First-principles data

Compound; Space group; System; Method; Result
orthorhombic AlCo6Mg3Si2; Immm, #71; -; DFT-HSE06; bulk modulus 179 GPa
monoclinic Ge6Mo3Si2Ta; Pm, #6; neutral Mo vacancy defect (next to 7 Ge and 2 Si), cell size N_atoms = 24; DFT-r2SCAN; density of states within about 0.4 eV of the Fermi energy 0.301 states/eV per atom